- ordered NbAs0.25P0.75 (C2): HSE12s computed Eg 0.00 eV
- MgNbSb (magnesium niobium antimonide) (P4/nmm): r2SCAN computed Eg 0.00 eV